According to PBEsol + Landauer transport, the hcp Ru (11-23)[1-100] symmetrical tilt grain boundary containing Co (dopant on Ru site, 3.63 dopant atoms/nm²) (remark: the same calculation in r2SCAN missed its lab check on pure metals' clean boundaries; the solute changed the boundary's structure; what a magnetic solute adds depends strongly on the functional; the functionals differ on the solute's moment; may not be converged) has a RA_doped − RA_clean of -0.018 fΩ m², an ASR (area-specific resistance) of 0.630 fΩ m², an average reflection probability R of 52.2 % and a Landauer G/A of 0.8282 ×10¹⁵ S/m².

At the LAK + Landauer transport level, N segregated at the fcc Cu Σ5 (310)[001] symmetric tilt GB (interstitial occupancy, solute areal density of 2.47×10¹⁴ cm⁻²) (remark: the same calculation in r2SCAN missed its lab check on pure metals' clean boundaries; may not be converged) shows a RA_doped − RA_clean of 0.404 fΩ m², an ASR (area-specific resistance) of 0.561 fΩ m², an average reflection probability R of 39.0 % and a Landauer G/A of 0.6962 ×10¹⁵ S/m².